formula, space group, system, theory, result
Li2AuAgSn2, P-6m2, -1% biaxial strain in the (0001) plane, rSCAN, electronic density of states near the Fermi level (within about 0.2 eV) 0.248 states/eV per atom
C15 Al2Lu, -, +1.5% biaxial (001) strain at constant perpendicular cell length, GGA-PBE, average nearest-neighbor distance ⟨d_NN⟩ 2.918 angstrom; shortest Lu–neighbor distance in the first coordination shell 3.225 angstrom; longest Lu–neighbour distance in the first coordination sphere 3.393 angstrom